DFT results

| crystal | symmetry | method | result |
|---|---|---|---|
| GdLaO2Te | #107 | r²SCAN | electron effective mass m_n* (density of states) 3.9 mₑ; CB effective density of states at room temperature 1.9e+20 per cm³; energy offset of the next same-spin conduction band 0.26 eV; effective mass of a hole (m*_h) 0.60 mₑ; m_h* (DOS) 3.2 mₑ; effective density of states in the valence band at room temperature 1.4e+20 per cm³ |
| InNbO4 | Cmmm | r²SCAN | electron effective mass m_n* (density of states) 0.81 mₑ; CB effective density of states at room temperature 1.8e+19 per cm³; splitting between the lowest and second-lowest conduction bands 1.49 eV; effective mass of a hole (m*_h) 2.1 mₑ; m_h* (DOS) 2.0 mₑ; effective density of states in the valence band at room temperature 7.1e+19 per cm³ |
| NiRb2Sb2 | #63 | r²SCAN+rVV10 | electron effective mass m_n* (density of states) 1.3 mₑ; CB effective density of states at room temperature 3.5e+19 per cm³; splitting between the lowest and second-lowest conduction bands 0.17 eV; effective mass of a hole (m*_h) 6.4 mₑ; m_h* (DOS) 12 mₑ; effective density of states in the valence band at room temperature 1.1e+21 per cm³ |
| K3Ga2P3O12 | #33 | r²SCAN | electron effective mass m_n* (density of states) 0.57 mₑ; CB effective density of states at room temperature 1.1e+19 per cm³; splitting between the lowest and second-lowest conduction bands 0.30 eV; m_h* (DOS) 21 mₑ; effective density of states in the valence band at room temperature 2.5e+21 per cm³; energy offset between the first and second valence bands 0.00 eV |
| Rb2PtBr2F4 | I4/mmm | r²SCAN | electron effective mass m_n* (density of states) 1.0 mₑ; CB effective density of states at room temperature 2.6e+19 per cm³; splitting between the lowest and second-lowest conduction bands 1.36 eV; effective mass of a hole (m*_h) 2.4 mₑ; m_h* (DOS) 4.1 mₑ; effective density of states in the valence band at room temperature 2.1e+20 per cm³ |
| TaSnCrO6 | #163 | r²SCAN+U | electron effective mass m_n* (density of states) 4.1 mₑ; CB effective density of states at room temperature 2.1e+20 per cm³; energy offset of the next same-spin conduction band 0.00 eV; effective mass of a hole (m*_h) 5.6 mₑ; m_h* (DOS) 6.8 mₑ; effective density of states in the valence band at room temperature 4.4e+20 per cm³ |
| K4VC6N6 | #14 | r²SCAN | electron effective mass m_n* (density of states) 1.5 mₑ; CB effective density of states at room temperature 4.6e+19 per cm³; energy offset of the next same-spin conduction band 0.05 eV; exchange splitting between the conduction band minima of the two spin channels 0.08 eV; m_h* (DOS) 22 mₑ; effective density of states in the valence band at room temperature 2.6e+21 per cm³ |
| AlCeBa2S5 | #36 | r²SCAN+rVV10 | electron effective mass m_n* (density of states) 0.64 mₑ; CB effective density of states at room temperature 1.3e+19 per cm³; energy offset of the next same-spin conduction band 0.26 eV; m_h* (DOS) 24 mₑ; effective density of states in the valence band at room temperature 3e+21 per cm³; separation of the two highest valence bands in the VBM spin channel 0.00 eV |